Calculated properties

1. gallium mononitride (GaN), Mg-Li pair (Mg(Ga)–Li(Ga)), total magnetic moment 2 μB for q = -1 and 1 μB for q = -2: HISS (remark: the pair isn't bound at some charges; such values missed their lab check) 0 K emission peak width (FWHM) for capture of a CBM electron by the -1 charge state 0.49 eV, spectral width of the emission at T = 0 K (h⁺ capture, initial q = -2) 0.43 eV
2. A-type lanthanum sesquioxide, C at the O position, total spin moment of 0 μB in the +6 charge state and 1 μB in the +5 charge state, with a metastable structure in the +6 charge state: HSE06 (remark: one charge is never the lowest (negative U); an unsure charge correction; such values missed their lab check) 0 K emission peak width (FWHM) for capture of a CBM electron by the +6 charge state 0.41 eV
3. ordered Hf0.5Zr0.5O2 in Pc, monoclinic, H-Ta pair (H(i)–Ta(Hf)), total spin moment of 1 μB in the +1 charge state and 0 μB in the 0 charge state, with a metastable structure in the +1 charge state: DD-r²SCAN (remark: one charge is never the lowest (negative U); a lower electronic state was found; one vibration describes it poorly; the host also self-traps holes; such values missed their lab check) spectral width of the emission at T = 0 K (h⁺ capture, initial q = 0) 0.56 eV
4. 4H-SiC in P63mc, Ge on Si's site next to a vacancy of C, on the hexagonal site of Si and the quasi-cubic site of C, net spin 1 μB at charge -1 and 0 μB at charge -2: HISS (remark: such values missed their lab check) spectral width of the emission at T = 0 K (h⁺ capture, initial q = -2) 0.36 eV
5. zinc telluride (ZnTe), Sb at the Zn position, total magnetic moment 1 μB for q = +2 and 0 μB for q = +1: HSE06 (remark: such values missed their lab check) 0 K emission peak width (FWHM) for capture of a CBM electron by the +2 charge state 0.14 eV
6. monoclinic HfO2 in P21/c, vacancy of Hf next to interstitial H, net spin 1 μB at charge 0 and 0 μB at charge -1: DD-r²SCAN (remark: such values missed their lab check) 0 K emission peak width (FWHM) for capture of a CBM electron by the 0 charge state 0.59 eV
7. elemental silicon (Si), Co-C pair (Co(i)–C(Si)), total magnetic moment 2 μB for q = +1 and 1 μB for q = 0: DD-r²SCAN (remark: the pair isn't bound at some charges; such values missed their lab check) 0 K emission peak width (FWHM) for capture of a CBM electron by the +1 charge state 0.21 eV
8. monoclinic ZrO2 in P21/c, As on O's site, on the O site with 3 Zr neighbours at a mean 2.09 Å, net spin 0 μB at charge +1 and 1 μB at charge 0, in a metastable form at charge +1: r²SCAN (remark: it has rearranged away from the named sites; a lower electronic state was found; one charge is never the lowest (negative U); the host also self-traps holes; such values missed their lab check) spectral width of the emission at T = 0 K (h⁺ capture, initial q = 0) 0.44 eV
9. rutile TiO2 in P42/mnm, Os on Ti's site, net spin 3 μB at charge +1 and 2 μB at charge 0: HSE06 (remark: depends on the cell's size; the host also self-traps holes; such values missed their lab check) spectral width of the emission at T = 0 K (h⁺ capture, initial q = 0) 0.50 eV
10. zincblende Si0.5Ge0.5, Cu at the Si position, ordered compound, not a random alloy, M_tot(q = -1) = 0 μB, M_tot(q = -2) = 1 μB: DD-r²SCAN (remark: the spin is unsure; such values missed their lab check) 0 K emission peak width (FWHM) for capture of a CBM electron by the -1 charge state 0.08 eV, spectral width of the emission at T = 0 K (h⁺ capture, initial q = -2) 0.07 eV
11. β-gallium sesquioxide, vacancy-Al pair (v(O)–Al(Ga)), 6 O around the Ga site (mean 2.00 Å) and 4 Ga around the O site (mean 2.01 Å), M = 0 μ_B for charge +2, 1 μ_B for charge +1, charge +1 in its metastable form: HSE06 (remark: one charge is never the lowest (negative U); it has rearranged away from the named sites; the pair isn't bound at some charges; the host also self-traps holes; such values missed their lab check) spectral width of the emission at T = 0 K (h⁺ capture, initial q = +1) 0.53 eV
12. hafnon (hafnium(IV) silicate), Si on the Hf site, total magnetic moment 2 μB for q = +2 and 1 μB for q = +1: DD-r²SCAN (remark: the same atoms are lower as another defect; such values missed their lab check) 0 K emission peak width (FWHM) for capture of a CBM electron by the +2 charge state 0.57 eV
13. beta-trisilicon tetranitride in P6_3/m, hexagonal, Ti-C pair (Ti(Si)–C(Si)), total spin moment of 0 μB in the 0 charge state and 1 μB in the -1 charge state, with a metastable structure in the -1 charge state: HSE06 (remark: such values missed their lab check) 0 K emission peak width (FWHM) for capture of a CBM electron by the 0 charge state 0.57 eV, spectral width of the emission at T = 0 K (h⁺ capture, initial q = -1) 0.58 eV
14. alpha-quartz SiO2 in P3221, F on O's site next to Mg on Si's site, net spin 1 μB at charge 0 and 0 μB at charge -1: DD-r²SCAN (remark: such values missed their lab check) 0 K emission peak width (FWHM) for capture of a CBM electron by the 0 charge state 0.73 eV, spectral width of the emission at T = 0 K (h⁺ capture, initial q = -1) 0.71 eV
15. indium monophosphide (InP), Bi at the In position, total magnetic moment 1 μB for q = +1 and 0 μB for q = 0: r²SCAN (remark: such values missed their lab check) 0 K emission peak width (FWHM) for capture of a CBM electron by the +1 charge state 0.14 eV, spectral width of the emission at T = 0 K (h⁺ capture, initial q = 0) 0.14 eV
16. germanium (Ge), N-B pair (N(Ge)–B(Ge)), total magnetic moment 0 μB for q = 0 and 1 μB for q = -1: r²SCAN (remark: the pair isn't bound at some charges; such values missed their lab check) spectral width of the emission at T = 0 K (h⁺ capture, initial q = -1) 0.08 eV
17. rutile tin(IV) oxide, Os at the Sn position, total spin moment of 0 μB in the +2 charge state and 1 μB in the +1 charge state, with a metastable structure in the +1 charge state: DD-r²SCAN (remark: a lower electronic state was found; such values missed their lab check) 0 K emission peak width (FWHM) for capture of a CBM electron by the +2 charge state 0.51 eV